At the r2SCAN+rVV10 level, an adatom of Au on free-standing monolayer 2H-WSe2 shows a preferred charge state when the Fermi level lies at the middle of the band gap of 0.00 e.

According to r2SCAN+rVV10, substitutional Ta on the W site with an adjacent H adatom in freestanding single-layer 2H-WS₂ has a preferred charge state when the Fermi level lies at the middle of the band gap of 0.00 e.

At the dielectric-dependent range-separated hybrid r2SCAN level, Se-site P in free-standing 1T-ZrSe₂ single layer (remark: a charge is only barely stable) shows a preferred charge state when the Fermi level lies at the middle of the band gap of -1 e, a maximum stable charge state of 2 e and a most negative stable charge state of -1 e.

According to dielectric-dependent range-separated hybrid r2SCAN, Co adatom on free-standing monolayer h-BN has a preferred charge state when the Fermi level lies at the middle of the band gap of 0.00 e, a maximum stable charge state of 1 e and a most negative stable charge state of -1 e.

At the rev-vdW-DF2 level, Hf adatom on a freestanding 1T-phase SnS₂ monolayer shows a preferred charge state when the Fermi level lies at the middle of the band gap of 1 e.

According to dielectric-dependent range-separated hybrid r2SCAN, Ta on Zr's site in free-standing monolayer 1T-ZrS2 (remark: a charge is only barely stable) has a preferred charge state when the Fermi level lies at the middle of the band gap of 1 e, a maximum stable charge state of 1 e and a most negative stable charge state of -2 e.

According to rev-vdW-DF2, Pt-site Ag in free-standing 1T-PtSe₂ single layer has a preferred charge state when the Fermi level lies at the middle of the band gap of 0.00 e.

At the rev-vdW-DF2 level, an adatom of Os on free-standing monolayer 2H-MoTe2 shows a preferred charge state when the Fermi level lies at the middle of the band gap of 0.00 e.

According to r2SCAN+rVV10, Ga on Se's site in free-standing monolayer 2H-MoSe2 has a preferred charge state when the Fermi level lies at the middle of the band gap of 0.00 e.

At the dielectric-dependent range-separated hybrid r2SCAN level, Ta on Mo's site beside O on S's site in free-standing monolayer 2H-MoS2 shows a preferred charge state when the Fermi level lies at the middle of the band gap of -1 e, a maximum stable charge state of 1 e and a most negative stable charge state of -1 e.

At the HSE06 level, H adatom on a freestanding 1T-phase SnSe₂ monolayer shows a preferred charge state when the Fermi level lies at the middle of the band gap of 1 e, a maximum stable charge state of 1 e and a most negative stable charge state of 0.00 e.

At the HSE06 level, nickel-doped penta-PdSe₂ monolayer, nickel on the palladium site, free-standing (remark: a charge is only barely stable) shows a preferred charge state when the Fermi level lies at the middle of the band gap of 0.00 e, a maximum stable charge state of 0.00 e and a most negative stable charge state of -1 e.

According to dielectric-dependent range-separated hybrid r2SCAN, an adatom of Pd on free-standing monolayer 1T-HfS2 has a preferred charge state when the Fermi level lies at the middle of the band gap of 0.00 e, a maximum stable charge state of 2 e and a most negative stable charge state of 0.00 e.

At the HSE06 level, S on Se's site in free-standing monolayer InSe shows a preferred charge state when the Fermi level lies at the middle of the band gap of 0.00 e and a one and only stable charge state of 0.00 e.

According to r2SCAN+rVV10, H adatom on free-standing monolayer GaTe has a preferred charge state when the Fermi level lies at the middle of the band gap of 1 e.

According to HSE06, nitrogen-doped penta-PdS₂ monolayer, nitrogen on the sulfur site, free-standing (remark: a charge is only barely stable) has a preferred charge state when the Fermi level lies at the middle of the band gap of 0.00 e, a maximum stable charge state of 1 e and a most negative stable charge state of 0.00 e.